Task: estimate the DFT (PBEsol) result for Nb2InScO8 [P2, #3] (+3% shear strain between [001] and [010]).
Answer: mean distance to the nearest neighbour 1.944 Å, shortest distance from Sc to its first shell of neighbours 2.050 Å and longest distance from Sc to its first shell of neighbours 2.239 Å

Task: estimate the DFT (PBE) result for NiCo2Fe3 [Cmmm, #65] (on the lattice of Fe3Co2Pd).
Answer: mean distance to the nearest neighbour 2.518 Å and mean distance from the Ni site to its 14 nearest neighbours 2.696 Å

Q: What does DFT (PBEsol) give for a 2D sheet of ordered W0.5Mo0.5Te2 (+4% biaxial strain in its plane)?
A: The mean distance to the nearest neighbour is 2.739 Å, the height between the outermost atoms is 4.034 Å, the shortest distance from W to its first shell of neighbours is 2.693 Å and the longest distance from W to its first shell of neighbours is 2.942 Å.

Q: What does DFT (PBE) give for hcp gold [P63/mmc, #194] (+5.4% shear strain between [1-100] and [0001])?
A: The mean distance to the nearest neighbour is 2.912 Å, the shortest distance from Au to its first shell of neighbours is 2.912 Å and the longest distance from Au to its first shell of neighbours is 3.069 Å.

Q: What does DFT (PBEsol) give for PdPtGeSi [Pmm2] (on the lattice of PdNiGeSi)?
A: The mean distance to the nearest neighbour is 2.450 Å and the mean distance from the Pt site to its 10 nearest neighbours is 2.633 Å.

Task: estimate the DFT (PBE) result for PdPt [R-3m, #166] (on the lattice of FePd).
Answer: mean distance to the nearest neighbour 2.684 Å and mean distance from the Pt site to its 12 nearest neighbours 2.703 Å

Task: estimate the DFT (PBE) result for PdNi3GeSi3 [Pm] (+2% uniaxial strain along [010], other dimensions held).
Answer: mean distance to the nearest neighbour 2.355 Å, shortest distance from Si to its first shell of neighbours 2.273 Å and longest distance from Si to its first shell of neighbours 2.704 Å

Q: What does DFT (PBE) give for Pb4PtRh [I422, #97] (+2.25% shear strain between [001] and [110])?
A: The mean distance to the nearest neighbour is 2.963 Å, the shortest distance from Pb to its first shell of neighbours is 2.961 Å and the longest distance from Pb to its first shell of neighbours is 3.753 Å.

Task: estimate the DFT (PBEsol) result for Al2In2P3Sb [Amm2, #38] (on the lattice of In2Ga2P3Sb).
Answer: mean distance to the nearest neighbour 2.464 Å and mean distance from the Al site to its 4 nearest neighbours 2.456 Å

Q: What does DFT (PBEsol) give for NbTiCa2O6 [P4/mmm, #123] (on the lattice of Pb2TiNbO6)?
A: The mean distance to the nearest neighbour is 2.121 Å and the mean distance from the Ca site to its 12 nearest neighbours is 2.822 Å.

Q: What does DFT (PBE) give for ordered Ge0.5Si2.5N4 [Pm, #6] (+1.5% biaxial strain in the (001) plane, other dimensions held)?
A: The mean distance to the nearest neighbour is 1.763 Å, the shortest distance from Si to its first shell of neighbours is 1.735 Å and the longest distance from Si to its first shell of neighbours is 1.788 Å.

Q: What does DFT (PBEsol) give for AlGaInP3 [Imm2, #44] (on the lattice of InGaAlAs3)?
A: The mean distance to the nearest neighbour is 2.492 Å and the mean distance from the P site to its 4 nearest neighbours is 2.518 Å.